formula & symmetry & functional & remark & ΔH$_{mix}$ relative to ZnO (P42/mnm) and MgO (P42/mnm) [meV per atom] \\
\hline
orthorhombic Mg$_{3}$ZnO$_{4}$ & Amm2 & PBEsol+D3 & doubtful: it includes the strain energy of another functional's geometry & -4.147 \\